compound; symmetry; case; method; remark; N(E) within ~0.2 eV of E_F [states/eV per atom]
ScGeSe3; Cmc21; 2D sheet, layer number N = 1; HSEsol; -; 0.189
Ti4TaRu3Al2; P4mm; (110) facet, 8.5 Å slab; BEEF-vdW; -; 0.689
Ni3Si4; C2/m; (001) facet, 17.9 Å slab; r2SCAN; -; 0.288
Hf8Sn; I4/mmm; (100) facet, 4.7 Å slab; HSE06; doubtful; 0.710
Ti2Co2Al; P4/mbm; (100) facet, 13.5 Å slab; PBEsol; -; 0.680
MgCuP; P-62m; (10-10) facet, 10.9 Å slab; PBEsol; -; 0.114
Hf2NiC; Cmcm; (110) facet, 13.1 Å slab; HSE06; -; 0.397
Bi3Te2Se2; C2/m; (110) facet, 4.2 Å slab; HSE06; -; 0.555
IrRhAl4; C2/m; (010) facet, 3.6 Å slab; HSE06; doubtful; 0.255
CuSn2; Pnma; (001) facet, 11.7 Å slab; HISS+SOC; doubtful; 0.406
Ca4RhAg3; R-3m; (10-10) facet, 4.4 Å slab; HSEsol; doubtful; 0.473
PdAuSn6Sb2; -; (100) film, about 12 Å thick (on the ordered crystal's own axes), with Bi for the outermost Sn; r2SCAN; -; 0.449
InGaBSb3; Imm2; (100) facet, 8.3 Å slab; PBEsol; -; 0.202
ordered Ta0.8Nb0.2Ir; P4/mmm; -; OFR2; -; 0.779
Nb5Cr; Cmmm; -; r2SCAN; -; 1.228
AuGa; Pnma; (110) surface, 4.7 Å film; HSE06; -; 0.349